Q: What does LAK on r²SCAN geometries give for an O atom (bonded to 3 In and 1 Ga at 1.97 to 2.26 Å) in amorphous In-Ga oxide (In:Ga = 3:1) (defect-free, quenched sample 5) (remark: such values missed their lab check; a learned potential made the glass)?
A: The nuclear quadrupole coupling constant C_Q of ¹⁷O is 1.72 MHz.